Computed values

CHGNet 0.3.0 (machine-learned potential) run on LiTiWO5 [Amm2] finished: incompressibility = 81 GPa
PBE+D3(BJ) run on bcc K finished: incompressibility = 4 GPa; vs expt.: bulk modulus 3.3 GPa (bcc)
CHGNet 0.3.0 (machine-learned potential) run on willemite-II Si3N4 [I-43d] finished: incompressibility = 223 GPa; vs expt.: Si3N4 (β, P63/m): bulk modulus 236 GPa
PET-OMat-S (machine-learned potential) run on CaYAl8 [Cmmm] finished: incompressibility = 62 GPa
SevenNet-l3i5 (machine-learned potential) run on RuGa [Pm-3m], on the lattice of RuSi finished: incompressibility = 271 GPa
PET-OMAD-S+D3(BJ) (machine-learned potential) run on Bi2Sb2Se3STe2 [R3m] finished: incompressibility = 46 GPa
MACE-MPA-0 (machine-learned potential) run on CdNaO2 [P4/mmm] finished: incompressibility = 77 GPa
PET-OMat-S (machine-learned potential) run on ZnHgSTe [P3m1] finished: incompressibility = 45 GPa
PET-MAD-S 1.6 (machine-learned potential) run on Li6CdCl8 [Fm-3m] finished: incompressibility = 31 GPa
optB88-vdW run on InGaAlAs3 [P3m1] finished: incompressibility = 57 GPa
PET-OMat-S (machine-learned potential) run on K2NaWF6 [Fm-3m] finished: incompressibility = 39 GPa
DFT-PBEsol run on CaMg2Sb2 [P-3m1] finished: incompressibility = 43 GPa
PET-OMAD-S (machine-learned potential) run on Ta2NbN3 [P-6] finished: incompressibility = 284 GPa
PET-OMat-S (machine-learned potential) run on NbMoN2 [P-6m2] finished: incompressibility = 303 GPa
DFT-PBEsol run on Ca3NbO4 [Pm-3m] finished: incompressibility = 149 GPa
PET-OMat-S+D3(BJ) (machine-learned potential) run on Ga3PAsSb [Cm] finished: incompressibility = 63 GPa
DFT-PBE run on S [P3121] finished: incompressibility = 6 GPa; vs expt.: S (Fddd): bulk modulus 7.8 GPa (298 K)
PET-OMat-S (machine-learned potential) run on Ru4Ir3 [R-3m] finished: incompressibility = 313 GPa
PET-OMAD-S (machine-learned potential) run on LiNa2CuSe2 [P-6m2] finished: incompressibility = 34 GPa
MACE-MPA-0 (machine-learned potential) run on BaPbO2 [P4/mmm] finished: incompressibility = 77 GPa
PET-OMat-S (machine-learned potential) run on CaHgFe4O8 [R3m] finished: incompressibility = 123 GPa
DFT-PBEsol run on WC-type HfS finished: incompressibility = 168 GPa
PET-MAD-S 1.6 (machine-learned potential) run on MoSiC2 [R3m] finished: incompressibility = 213 GPa
PET-OMat-S (machine-learned potential) run on MnFePd3Ni3 [P-4m2] finished: incompressibility = 161 GPa